{"formula": "hydrogenated amorphous silicon nitride (a-SiN:H, 20 at.% H, Si44N62H26 supercell)", "case": "one Kr atom, at one cell's bottleneck, in a ring of 7 Si and 7 N atoms, centred 1.71 Å from the nearest atom of the undisturbed glass, closest contact Kr to H 2.42 Å", "xc": "PBE0-D3(BJ) on r2SCAN+rVV10 geometries", "remark": "not checked against measurements; the glass is a bond-switching model; bonds of the glass change", "activation energy of permeability (peak of the lowest-barrier path across the glass, gas-phase reference) [eV]": 3.95, "percolation barrier for diffusion through the glass, measured from the deepest site [eV]": 3.35}
{"formula": "a-SiC:H with 42 at.% H (modeled as Si40C44H60)", "case": "one H2O molecule, at one cell's bottleneck, centred 1.56 Å from the nearest atom of the undisturbed glass, closest contact H to H 1.37 Å", "xc": "r2SCAN+rVV10", "remark": "not checked against measurements; the glass is a bond-switching model", "activation energy of permeability (peak of the lowest-barrier path across the glass, gas-phase reference) [eV]": 1.22, "percolation barrier for diffusion through the glass, measured from the deepest site [eV]": 1.51, "ZPVE contribution to the permeation energy barrier [eV]": 0.09}
{"formula": "H-containing amorphous SiBCN (8 at.% H, simulated as Si28B24N54C8H10)", "case": "one He atom, at one cell's bottleneck, in a ring of 4 Si, 5 B and 9 N atoms, centred 1.82 Å from the nearest atom of the undisturbed glass, closest contact He to H 1.91 Å", "xc": "PBE0-D3(BJ) on r2SCAN+rVV10 geometries", "remark": "not checked against measurements; the glass is a bond-switching model", "activation energy of permeability (peak of the lowest-barrier path across the glass, gas-phase reference) [eV]": 0.09, "percolation barrier for diffusion through the glass, measured from the deepest site [eV]": 0.15}
{"formula": "PSG with a 1:8 P:Si atomic ratio (modeled as Si32P4O74)", "case": "one CO2 molecule, at one cell's bottleneck, in a ring of 12 Si and 12 O atoms, centred 2.03 Å from the nearest atom of the undisturbed glass, closest contact C to O 2.42 Å", "xc": "rev-vdW-DF2 on r2SCAN+rVV10 geometries", "remark": "not checked against measurements; the glass is a bond-switching model", "activation energy of permeability (peak of the lowest-barrier path across the glass, gas-phase reference) [eV]": 0.75, "percolation barrier for diffusion through the glass, measured from the deepest site [eV]": 1.15}
{"formula": "methylated silica glass (SiCOH) with equal numbers of methyl groups and Si atoms (simulation cell Si22C22O33H66)", "case": "one Ne atom, at one cell's bottleneck, centred 1.56 Å from the nearest atom of the undisturbed glass, closest contact Ne to H 2.48 Å", "xc": "PBE0-D3(BJ) on r2SCAN+rVV10 geometries", "remark": "not checked against measurements; the glass is a bond-switching model", "activation energy of permeability (peak of the lowest-barrier path across the glass, gas-phase reference) [eV]": 0.09, "percolation barrier for diffusion through the glass, measured from the deepest site [eV]": 0.16}
{"formula": "non-crystalline SiCN hydrogenated to 39 at.% H (cell formula Si36N22C28H54)", "case": "one N2 molecule, at one cell's bottleneck, centred 2.04 Å from the nearest atom of the undisturbed glass, closest contact N to H 2.09 Å", "xc": "r2SCAN+rVV10", "remark": "not checked against measurements; the glass is a bond-switching model; the top is approximate, as no saddle converged", "activation energy of permeability (peak of the lowest-barrier path across the glass, gas-phase reference) [eV]": 0.45, "percolation barrier for diffusion through the glass, measured from the deepest site [eV]": 0.56, "ZPVE contribution to the permeation energy barrier [eV]": 0.04}
{"formula": "a-TiO2", "case": "one H2O molecule, at one cell's bottleneck, centred 1.59 Å from the nearest atom of the undisturbed glass, closest contact H to O 1.38 Å", "xc": "rev-vdW-DF2 on r2SCAN+rVV10 geometries", "remark": "not checked against measurements; a learned potential made the glass; bonds of the glass change; for the intact gas, which may also react with the glass; the gas reacts beyond the saddle; a lower path may be missing", "activation energy of permeability (peak of the lowest-barrier path across the glass, gas-phase reference) [eV]": 2.24, "percolation barrier for diffusion through the glass, measured from the deepest site [eV]": 3.05}
{"formula": "carbon-bridged OSG (SiCOH) with bridging CH2:O = 1:3 (model Si32C16O48H32)", "case": "one Kr atom, at one cell's bottleneck, in a ring of 8 Si, 3 C and 5 O atoms, centred 1.83 Å from the nearest atom of the undisturbed glass, closest contact Kr to H 2.37 Å", "xc": "PBE0-D3(BJ) on r2SCAN+rVV10 geometries", "remark": "not checked against measurements; the glass is a bond-switching model", "activation energy of permeability (peak of the lowest-barrier path across the glass, gas-phase reference) [eV]": 0.89, "percolation barrier for diffusion through the glass, measured from the deepest site [eV]": 1.18}